WC predicts that Hf4Cd3MgN8 (C2) has a directionally averaged hole effective mass (harmonic mean) of 1.453 mₑ.
GW (G0W0@r2SCAN) predicts that MgSbTe2Br (C2/m) has a calculated direct band gap of 2.207 eV.
GGA-PBEsol gives Cd6S2Se3Te (Pm) (+0.8% uniaxial strain along [001]) (remark: doubtful: the gap is so narrow that the bands may be inverted) an electron band mass of 0.06 mₑ.
AM05 predicts that Mn3Si2 (R-3m) has an E_f of -0.32 eV/atom.